Simulation summary

DFT-LDA predicts that PbGe₂ (P3̄m1) has a bulk modulus B0 of 53 GPa.

PET-OMat-S+D3(BJ) (machine-learned potential) predicts that Ge₃Si₃N₈ (R3̄m) has a bulk modulus B0 of 266 GPa.

MACE-MPA-0 (machine-learned potential) predicts that Al₃NPAs (P3m1) has a bulk modulus B0 of 93 GPa.

MACE-MPA-0 (machine-learned potential) gives Li₂In₂SiGe₃O₁₂ (P1) a bulk modulus B0 of 90 GPa.

CHGNet 0.3.0 (machine-learned potential) gives spinel CdAl₂O₄ (Fd3̄m) a bulk modulus B0 of 171 GPa.

rigid-ion Morse (force field) gives Zn₂SnGeO₆ (R3) a bulk modulus B0 of 210 GPa.

SevenNet-0+D3(BJ) (machine-learned potential) gives Na₃AlSiSe (Ima2) a bulk modulus B0 of 28 GPa.

SevenNet-0 (machine-learned potential) predicts that Nb₂WCN₂ (P3m1) has a bulk modulus B0 of 268 GPa.

GGA-PBEsol predicts that wurtzite InP (P63mc) has a bulk modulus B0 of 67 GPa. Experiment gives InP (cubic, F-43m) a bulk modulus of 71 GPa.

GGA-PBEsol gives spinel Sn₂SiN₄ a bulk modulus B0 of 218 GPa.

r²SCAN gives wurtzite InAs a bulk modulus B0 of 57 GPa. Measurements on InAs (zincblende, F-43m) find a bulk modulus of 60 GPa.

vdW-DF-C09 gives CsRbH2 (P4/mmm) a bulk modulus B0 of 16 GPa.